Simulation summary

lone antimony adatom on suspended monolayer graphene with a carbon monovacancy, at the transition state for crossing the sheet | r2SCAN+rVV10 (remark: the spin state depends on the k-mesh) | Hirshfeld-partitioned spin magnetization on Sb 0.26 μ_B | net spin moment 0.96 μ_B